{"compound": "Ta2NbC3", "space_group": "Fmmm", "method": "LAK", "electronic density of states near the Fermi level (within about 0.4 eV) [states/eV per atom]": 0.282}
{"compound": "ScTiH4", "space_group": "R-3m", "method": "TPSS", "electronic density of states near the Fermi level (within about 0.4 eV) [states/eV per atom]": 0.294}
{"compound": "YNi2", "space_group": "Fd-3m", "system": "Rh substituting for Ni, 1 in 16", "method": "PBE", "electronic density of states near the Fermi level (within about 0.4 eV) [states/eV per atom]": 0.741}
{"compound": "TaWMo2Se8", "space_group": "Pmm2", "system": "neutral Se vacancy (site 1 of 4), 24-atom cell", "method": "PBE+D3(BJ)", "electronic density of states near the Fermi level (within about 0.4 eV) [states/eV per atom]": 0.364}
{"compound": "MoSiC2", "space_group": "P63mc", "system": "Ga_Si, 1 out of 8", "method": "PBE", "electronic density of states near the Fermi level (within about 0.4 eV) [states/eV per atom]": 0.436}
{"compound": "V2AlB2", "space_group": "Cmmm", "method": "PBEsol", "electronic density of states near the Fermi level (within about 0.4 eV) [states/eV per atom]": 0.830, "electron spin polarization in an energy window around EF [%]": 0.43, "largest local spin magnetic moment μ_spin [Bohr magnetons]": 0.331}
{"compound": "Sn2Si3", "space_group": "C2/m", "system": "Sb_Sn (next to 1 Si and 3 Sn), 1 out of 12", "method": "BLYP", "electronic density of states near the Fermi level (within about 0.4 eV) [states/eV per atom]": 0.182}
{"compound": "Mg4P2Se", "space_group": "P4/mmm", "system": "neutral Se_i, cell size N_atoms = 28", "method": "PBE+D3(BJ)", "electronic density of states near the Fermi level (within about 0.4 eV) [states/eV per atom]": 0.352}
{"compound": "312 MAX phase Ti3C2Ge", "system": "Sn_Ge, dopant: Sn, 16.7%", "method": "LAK", "electronic density of states near the Fermi level (within about 0.4 eV) [states/eV per atom]": 0.308}
{"compound": "PbGe", "space_group": "F-43m", "method": "PBE", "electronic density of states near the Fermi level (within about 0.4 eV) [states/eV per atom]": 0.213}
{"compound": "IrMoO5", "space_group": "Pm", "method": "revPBE", "electronic density of states near the Fermi level (within about 0.4 eV) [states/eV per atom]": 0.309}
{"compound": "NbW2MoS8", "space_group": "P-6m2", "system": "Sb_S (site 4 of 4), dopant: Sb, 3.12%", "method": "GFN1-xTB (tight binding)", "remark": "doubtful: it relaxed to a cell whose proportions differ from the given one's by over 8%", "electronic density of states near the Fermi level (within about 0.4 eV) [states/eV per atom]": 0.304}
{"compound": "RuB2", "space_group": "Pmmn", "system": "Co substituting for Ru, 1 in 8", "method": "r2SCAN", "electronic density of states near the Fermi level (within about 0.4 eV) [states/eV per atom]": 0.282}
{"compound": "lanthanum ferrite", "space_group": "R-3c", "system": "Cd_La, dopant: Cd, 25%", "method": "PBEsol", "electronic density of states near the Fermi level (within about 0.4 eV) [states/eV per atom]": 0.489, "electron spin polarization in an energy window around EF [%]": -57.72, "net magnetic moment of the simulation cell (spin only) [Bohr magnetons]": 11.89, "largest local spin magnetic moment μ_spin [Bohr magnetons]": 2.680}
{"compound": "RhPt", "space_group": "R-3m", "method": "PBE", "electronic density of states near the Fermi level (within about 0.4 eV) [states/eV per atom]": 1.663}
{"compound": "L12 NbZn3", "method": "PBEsol", "electronic density of states near the Fermi level (within about 0.4 eV) [states/eV per atom]": 0.355}
{"compound": "TiHfCN", "space_group": "R3m", "system": "neutral V_Hf, cell size N_atoms = 28", "method": "PBE", "electronic density of states near the Fermi level (within about 0.4 eV) [states/eV per atom]": 0.203}
{"compound": "Fe2Ni2AuCu", "space_group": "Pm", "method": "r2SCAN", "electronic density of states near the Fermi level (within about 0.4 eV) [states/eV per atom]": 0.770, "electron spin polarization in an energy window around EF [%]": -64.06, "largest local spin magnetic moment μ_spin [Bohr magnetons]": 3.045}
{"compound": "Ba3Sr3GaBiO2", "space_group": "P-4m2", "method": "r2SCAN+rVV10", "electronic density of states near the Fermi level (within about 0.4 eV) [states/eV per atom]": 0.231}
{"compound": "Ta2Ag3W3", "space_group": "R-3m", "method": "PBE", "electronic density of states near the Fermi level (within about 0.4 eV) [states/eV per atom]": 1.019}
{"compound": "HfZrN2", "space_group": "P-6m2", "system": "C substituting for N, 12.5% C", "method": "WC", "electronic density of states near the Fermi level (within about 0.4 eV) [states/eV per atom]": 0.249}
{"compound": "L12-ordered CoNi3", "system": "neutral H_i, cell size N_atoms = 32", "method": "PBEsol", "electronic density of states near the Fermi level (within about 0.4 eV) [states/eV per atom]": 1.354, "electron spin polarization in an energy window around EF [%]": -71.94, "net magnetic moment of the simulation cell (spin only) [Bohr magnetons]": 28.12, "largest local spin magnetic moment μ_spin [Bohr magnetons]": 1.677}
{"compound": "C49-titanium disilicide", "system": "Hf_Ti, dopant: Hf, 10%", "method": "PBE", "electronic density of states near the Fermi level (within about 0.4 eV) [states/eV per atom]": 0.296}
{"compound": "Ga5As2Sb3", "space_group": "R3m", "system": "Ge_Ga (site 4 of 5), dopant: Ge, 20%", "method": "TPSS", "electronic density of states near the Fermi level (within about 0.4 eV) [states/eV per atom]": 0.266}
{"compound": "MnP-type PdGe", "space_group": "Pnma", "system": "(010) surface, 3.6 Å film", "method": "PBEsol", "electronic density of states near the Fermi level (within about 0.4 eV) [states/eV per atom]": 0.581}
{"compound": "ZrW2TiSi4", "space_group": "Pmm2", "method": "LDA", "electronic density of states near the Fermi level (within about 0.4 eV) [states/eV per atom]": 0.523}
{"compound": "B20 PtAl", "system": "Ga_Al, dopant: Ga, 25%", "method": "rev-vdW-DF2", "remark": "doubtful", "electronic density of states near the Fermi level (within about 0.4 eV) [states/eV per atom]": 0.188}
{"compound": "Nb3V2CN4", "space_group": "Amm2", "system": "B substituting for N (site 2 of 4), 25% B", "method": "r2SCAN", "electronic density of states near the Fermi level (within about 0.4 eV) [states/eV per atom]": 0.512}
{"compound": "HfTaTe4", "space_group": "P2/m", "method": "r2SCAN+SOC", "electronic density of states near the Fermi level (within about 0.4 eV) [states/eV per atom]": 0.470}
{"compound": "AgLi5AlSn", "space_group": "R3m", "method": "PBEsol", "electronic density of states near the Fermi level (within about 0.4 eV) [states/eV per atom]": 0.326}
{"compound": "Ge2Sn3Si3", "space_group": "R3m", "method": "RPBE", "electronic density of states near the Fermi level (within about 0.4 eV) [states/eV per atom]": 0.057}
{"compound": "TaWN2", "space_group": "P-6m2", "method": "LAK", "electronic density of states near the Fermi level (within about 0.4 eV) [states/eV per atom]": 0.396}